First-principles data

Within HSE06, Fe$_{3}$B$_{7}$O$_{14}$ in Cc, No. 9 is found to have a high-frequency relative permittivity of 3.14, a refractive index (RI) of 1.77, an optical birefringence of 0.116, a R (below E$_{g}$) of 0.077 and a high-frequency polarizability α$_{∞}$ of 21.8 Å³ per formula unit.